Calculated properties

GdCu2I5 [I4/m]
functional: r2SCAN+rVV10
net magnetic moment: 0.0 μB per atom

Rb4O15 (rubidium oxide) [No. 1]
functional: r²SCAN
volume: 17 Å³ per atom

Rb2CoF4 (rubidium cobalt fluoride) [No. 139]
functional: r2SCAN+rVV10
formation energy: -2.7 eV per atom

Mg5Be2B13 (magnesium beryllium boride) [No. 166]
functional: PBE
shear modulus: 125 GPa
Young's modulus: 294 GPa

Yb3Pd4Ge4 (ytterbium palladium germanide) [No. 71]
functional: PBE
density: 9.82 g/cm³
energy above competing phases: 6 meV/atom
cohesive energy: 3.95 eV/atom
states at Fermi level: 0.81 per eV per atom

ZnCoMnO4 (zinc cobalt manganese oxide) [No. 74]
functional: r2SCAN+U
formation energy: -1.7 eV per atom

Mn5Co10Sn2Sb3 (manganese cobalt tin antimonide) [No. 12]
functional: r²SCAN
volume: 13 Å³ per atom

intermetallic Fe4Pt [No. 87]
functional: r²SCAN
density: 11.01 g/cm³
cohesive energy: 5.04 eV/atom
states at Fermi level: 0.53 per eV per atom

K2CoPdF6 [P-1]
functional: r2SCAN+U
remark: the magnetic order is undecided
largest atomic moment: 2.58 μB
magnetisation: 0.00 T
lead of parallel spins over the best other order: 0.0 meV per magnetic atom

ZnAl2SnN4 (zinc aluminum tin nitride) [No. 82]
functional: r2SCANh
formation energy: -0.9 eV per atom

K2Zn(CO3)2 [No. 166]
functional: r2SCAN+rVV10
density: 3.38 g/cm³
energy above competing phases: 9 meV/atom
cohesive energy: 5.07 eV/atom

antifluorite magnesium plumbide
functional: r2SCAN+rVV10
formation energy: -0.2 eV per atom
measured: formation enthalpy -52.7 kJ/mol (fluorite, 298 K)

intermetallic ScHfFe3Ga [No. 164]
functional: r²SCAN
calculated band gap: 0.0 eV

LiTiVO4 (lithium titanium vanadium oxide) [No. 74]
functional: r2SCAN+U
largest atomic moment: 1.51 μB

L12 MnNi3 [Pm-3m]
functional: r²SCAN
bulk modulus: 190 GPa

Li3SbO4 (lithium orthoantimonate) [No. 2]
functional: r²SCAN
formation energy: -2.0 eV per atom

BiInS3 (bismuth indium sulfide) [No. 62]
functional: r2SCAN+rVV10
density: 5.63 g/cm³
energy above competing phases: 88 meV/atom
cohesive energy: 3.42 eV/atom

CaSn2F6 (calcium tin fluoride) [No. 84]
functional: PBE
net magnetic moment: 0.0 μB per atom

vacancy-ordered double perovskite rubidium hexabromotitanate(IV)
functional: PBE
density: 3.68 g/cm³
energy above competing phases: -22 meV/atom
cohesive energy: 3.18 eV/atom

BaPdZnAs2 (barium palladium zinc arsenide) [No. 139]
functional: PBE
net magnetic moment: 0.0 μB per atom

PrAu2Si2 (praseodymium gold silicide) [No. 139]
functional: PBE
remark: 4f moments left out
net magnetic moment: 0.0 μB per atom

KNaMnO2 [Cccm]
functional: r²SCAN
calculated least direct gap: 1.37 eV

NbBeB (niobium beryllium boride) [No. 194]
functional: PBE
bulk modulus: 227 GPa

Na2La2Fe2Cl3 (sodium lanthanum iron chloride) [No. 164]
functional: PBEsol, harmonic
lowest optical phonon at Γ (negative if imaginary) by PBEsol: 48 cm⁻¹
highest phonon at Γ without the LO shift by PBEsol: 267 cm⁻¹
lowest phonon among the waves that double the cell (negative if imaginary) by PBEsol: 19 cm⁻¹
most imaginary phonon (negative, or 0 if there is none) by PBEsol: 0 cm⁻¹
top of the phonon spectrum by PBEsol: 267 cm⁻¹
mean phonon frequency by PBEsol: 134 cm⁻¹